When the reaction Rh(CH2CHCHCH2)(Cp)* → Rh(CH2CHCCH2)(Cp)* + H* on Rh(211) precovered with 7.9 NH per nm² (1.78 nm² of surface per periodic cell) is calculated with harmonic transition-state theory on RPBE//rev-vdW-DF2 (remark: may be too fast, as any rise to the separated fragments isn't counted), the log10 of the reaction probability per collision from the gas (300 °C, if the layer doesn't block it) is -27.8. We ran harmonic transition-state theory on RPBE//rev-vdW-DF2 on NH3(ads) → NH2(ads) + H(ads) on Ru(10-15) with 2.2 nm⁻² of preadsorbed trimethylenemethane (1.35 nm² cell, tmm: trimethylenemethane) (remark: the layer has a lower arrangement that the search missed; counts from the reactant's rearranged layer; the top may be too high, as its layer is in a higher form than the reactant's; the search may have missed a lower arrangement of the layer; any barrier to entering the layer is left out) and found that its log10 of the reaction probability per collision from the gas (300 °C, if the layer doesn't block it) is -3.4. When MoOCl4* → MoCl4* + O* on Mo(110) precovered with 14.3 Al/nm² (1.12 nm² of surface per periodic cell) is calculated with harmonic transition-state theory on optB88-vdW//rev-vdW-DF2 (remark: the same calculation in rev-vdW-DF2 missed its lab check on clean surfaces' barriers; the saddle has no imaginary mode on a rigid slab; may be too fast, as any rise to the separated fragments isn't counted), the log10 of the reaction probability per collision from the gas (300 °C) is 0.0. When (CH3)2NNH2* → CH3N(CH2)NH2* + H*, Ir(111), 2.5 Me-amd nm⁻² precoverage (1.61 nm² cell, Me-amd: N,N'-dimethylacetamidinate) is calculated with harmonic transition-state theory on RPBE//rev-vdW-DF2 (remark: any barrier to entering the layer is left out; may be too fast, as any rise to the separated fragments isn't counted), the log10 of the reaction probability per collision from the gas (300 °C, if the layer doesn't block it) is -19.8.